Y<sub>2</sub>Cu<sub>3</sub>InGa<sub>4</sub> (space group P-4m2, no. 115), point defect Cu<sub>i</sub>[0], periodic cell with 30 atoms by DFT (r2SCAN) -> density of states within about 0.4 eV of the Fermi energy 0.310 states/eV per atom
Ti4AuZnC2 (space group P-6m2), (11-20) surface, 6.1 Å film by DFT (PBEsol) -> work function 3.35 eV
MgScCu2Ga2 (space group P-3m1), (11-20) surface, 6.4 Å film by DFT (LDA) -> density of states within about 0.2 eV of the Fermi energy 0.657 states/eV per atom
Sr<sub>2</sub>YScAu<sub>4</sub>Zn<sub>4</sub> (space group C2/m, no. 12) by DFT (r2SCAN) -> volume per atom 22.2 A^3/atom
CaNi2Cu4 (space group I4/mmm), (100) surface, 9.3 Å film by vdW-DF-cx -> work function 4.00 eV
Ta4FeZn (space group P4/mcc), neutral Fe-on-Zn antisite, 24-atom cell by DFT (PBEsol) -> density of states within about 0.4 eV of the Fermi energy 1.073 states/eV per atom
A15 Ta<sub>3</sub>Sn, point defect Sb<sub>Sn</sub>, 1 out of 16 by HISS -> density of states within about 0.4 eV of the Fermi energy 0.684 states/eV per atom
Hf2AlB6 (space group P6/mmm), (10-10) surface, 18.5 Å film by DFT (r2SCAN) -> surface energy 3.39 J/m2
MoPd<sub>8</sub> (space group I4/mmm, no. 139), (100) facet, slab thickness = 8.2 Å by DFT (r2SCAN) -> avg. NN distance r<sub>NN</sub> 2.676 Å, distance between the top and bottom atomic planes of the slab 6.811 Å, shortest interatomic distance 2.646 Å
CaLaPt4In2 (space group P-6m2), (11-20) surface, 6.9 Å film by PET-OMAD-S (machine-learned potential) -> surface energy 1.03 J/m2
chalcopyrite copper aluminum disulfide, point defect Mo<sub>Cu</sub>, 1 out of 8 by DFT (r2SCAN) -> lattice parameter a 5.337 Å, c-axis length 10.52 Å, average distance from the dopant site to its 4 nearest neighbors 2.502 Å, volume change per atom 1.990 %
Cu<sub>2</sub>GeSe<sub>3</sub> (copper germanium selenide) (space group Cmc2<sub>1</sub>, no. 36), (010) facet, slab thickness = 10.1 Å by DFT (r2SCAN) -> E<sub>vac</sub> − E<sub>CBM</sub> 4.56 eV
YSc<sub>3</sub>In<sub>2</sub>N<sub>6</sub> (space group P3m1, no. 156) by hybrid DFT (HSE06) -> computed max. energy gap near E<sub>F</sub> 1.544 eV, computed energy of the lowest unoccupied state relative to the highest occupied state 1.544 eV
ZrTaC (space group C2/m, no. 12), (110) facet, slab thickness = 12.1 Å by DFT (r2SCAN) -> computed band-gap energy 0.00 eV
MnRuBi4 (space group P2/m) by DFT (r2SCAN) -> calculated density 10.57 g/cm³, avg. NN distance r<sub>NN</sub> 2.761 Å, lattice parameter a 6.246 Å, lattice parameter b 3.506 Å, c-axis length 7.115 Å, interaxial angle β in the conventional cell 90.50 deg
CsRb<sub>2</sub>YI<sub>6</sub> (space group R3, no. 146), point defect Te<sub>I</sub> (site 1 of 2), 1 out of 18 by DFT (r2SCAN) -> lattice parameter a 8.997 Å, c-axis length 23.25 Å, average distance from the dopant site to its nearest neighbor 3.024 Å, volume change per atom 0.188 %
Pb3CdSnTe5 (space group Cm), Bi substituting for Pb (site 2 of 3), 1 in 9 by DFT (PBEsol) -> substitutional energy 0.70 eV
SnGeS<sub>2</sub>Se<sub>2</sub> (space group P3m1, no. 156), point defect Se<sub>Ge</sub>[0], periodic cell with 24 atoms by GW (G0W0@r²SCAN) -> computed max. energy gap near E<sub>F</sub> 0.971 eV, computed energy of the lowest unoccupied state relative to the highest occupied state 0.971 eV
K<sub>5</sub>LiSbAs (space group R3m, no. 160) by WC -> volume per atom 34.8 A^3/atom
ZnGa<sub>2</sub>GeO<sub>6</sub> (space group P-3m1, no. 164), point defect Se<sub>O</sub> (next to 3 Ga), 1 out of 24 by DFT (r2SCAN) -> computed energy of the lowest unoccupied state relative to the highest occupied state 0.024 eV
IrNi<sub>3</sub>Se<sub>8</sub> (space group P-3m1, no. 164), isolated sheet, number of layers: 1 by r²SCAN+rVV10 -> work function 5.51 eV
Sc7WSi16 (space group Cc), far pair by hybrid DFT (HSE06) -> density of states within about 0.4 eV of the Fermi energy 0.254 states/eV per atom
Ba<sub>2</sub>TiRuO<sub>6</sub> (space group P4/mmm, no. 123), point defect O<sub>i</sub>[0], 30-atom host supercell, chemical potentials taken from the elemental phases by hybrid DFT (HSE06) (remark: doubtful: it includes the strain energy of another functional's geometry) -> E<sub>form</sub> 1.86 eV
ZrRhCuIn (space group F-43m, no. 216), (110) facet, slab thickness = 4.5 Å by hybrid DFT (HSE06) -> work function 3.90 eV